Simulation summary

r2SCAN gives CuZr2Te4 (Fd-3m) a signed spin polarisation of the current (majority +, minority −) of 0.0 %, an ω<sub>p</sub>,min over all directions of 2.70 eV, a maximum plasma frequency over all directions of 2.70 eV, an electron mean free path–resistivity product λρ_0 of 27.1 10⁻¹⁶ Ω m², a ρ<sub>0λ</sub> along the optimal transport axis of 27.1 10⁻¹⁶ Ω m² and a resistivity times electron mean free path along the axis where the product is largest of 27.1 10⁻¹⁶ Ω m².
r2SCAN predicts that La3RuN (Pnma) has a signed spin polarisation of the current (majority +, minority −) of 0.0 %, an ω<sub>p</sub>,min over all directions of 1.83 eV, a maximum plasma frequency over all directions of 2.64 eV, an electron mean free path–resistivity product λρ_0 of 29.8 10⁻¹⁶ Ω m², a ρ<sub>0λ</sub> along the optimal transport axis of 23.8 10⁻¹⁶ Ω m² and a resistivity times electron mean free path along the axis where the product is largest of 46.7 10⁻¹⁶ Ω m².
r²SCAN+rVV10 predicts that Mo<sub>3</sub>NiB<sub>3</sub> (Cmcm) has a signed spin polarisation of the current (majority +, minority −) of 0.0 %, a square root of the Fermi-surface average of v_F² of 4.02 10⁵ m/s, an ω<sub>p</sub>,min over all directions of 3.52 eV, an electron mean free path–resistivity product λρ_0 of 14.8 10⁻¹⁶ Ω m², a ρ<sub>0λ</sub> along the optimal transport axis of 13.7 10⁻¹⁶ Ω m² and a resistivity times electron mean free path along the axis where the product is largest of 15.5 10⁻¹⁶ Ω m².
r²SCAN+rVV10 gives KRh<sub>2</sub>As<sub>2</sub> (I4/mmm) a signed spin polarisation of the current (majority +, minority −) of 0.0 %, a square root of the Fermi-surface average of v_F² of 5.80 10⁵ m/s, an ω<sub>p</sub>,min over all directions of 1.57 eV, an electron mean free path–resistivity product λρ_0 of 24.6 10⁻¹⁶ Ω m², a ρ<sub>0λ</sub> along the optimal transport axis of 17.6 10⁻¹⁶ Ω m² and a resistivity times electron mean free path along the axis where the product is largest of 117.1 10⁻¹⁶ Ω m².
r2SCAN predicts that Zr<sub>7</sub>Ga (C2/c) has a signed spin polarisation of the current (majority +, minority −) of 0.0 %, an ω<sub>p</sub>,min over all directions of 1.75 eV, a maximum plasma frequency over all directions of 2.26 eV, an electron mean free path–resistivity product λρ_0 of 24.1 10⁻¹⁶ Ω m², a ρ<sub>0λ</sub> along the optimal transport axis of 19.9 10⁻¹⁶ Ω m² and a resistivity times electron mean free path along the axis where the product is largest of 32.9 10⁻¹⁶ Ω m².
r²SCAN+rVV10 predicts that Ta<sub>2</sub>Se (P4/nmm) has a signed spin polarisation of the current (majority +, minority −) of 0.0 %, a square root of the Fermi-surface average of v_F² of 2.95 10⁵ m/s, an ω<sub>p</sub>,min over all directions of 2.18 eV, an electron mean free path–resistivity product λρ_0 of 21.0 10⁻¹⁶ Ω m², a ρ<sub>0λ</sub> along the optimal transport axis of 18.2 10⁻¹⁶ Ω m² and a resistivity times electron mean free path along the axis where the product is largest of 30.4 10⁻¹⁶ Ω m².
r2SCAN gives HfAuSn (P63mc) a signed spin polarisation of the current (majority +, minority −) of 0.0 %.
r2SCAN gives Zr<sub>3</sub>AsSe<sub>3</sub> (Cm) a signed spin polarisation of the current (majority +, minority −) of 0.0 %, an ω<sub>p</sub>,min over all directions of 2.11 eV, a maximum plasma frequency over all directions of 2.93 eV, an electron mean free path–resistivity product λρ_0 of 28.4 10⁻¹⁶ Ω m², a ρ<sub>0λ</sub> along the optimal transport axis of 24.2 10⁻¹⁶ Ω m² and a resistivity times electron mean free path along the axis where the product is largest of 42.8 10⁻¹⁶ Ω m².